Computed values

PET-MAD-S 1.6 (machine-learned potential) predicts that RaCd2As2 [P-3m1, trigonal] has a mean atomic volume of 29 Å³ per atom.